First-principles data

CuAuSr₂ (space group Fm3̄m, cubic) by vdW-DF-cx (remark: without LO-TO splitting) -> highest-frequency Γ mode without LO–TO splitting 140 cm^-1
BiLiRb₂ (space group Cmcm, orthorhombic), +2% isotropic strain within the (001) plane by PBEsol (remark: without LO-TO splitting) -> highest-frequency Γ mode without LO–TO splitting 400 cm^-1
W₃Ta₅ (space group Cmmm, orthorhombic) by PET-MAD-S 1.6 (machine-learned potential) (remark: without LO-TO splitting) -> highest-frequency Γ mode without LO–TO splitting 166 cm^-1
SbFeO₃ (space group Pm, monoclinic) by CHGNet 0.3.0 (machine-learned potential) (remark: not the ground state; without LO-TO splitting) -> highest-frequency Γ mode without LO–TO splitting 496 cm^-1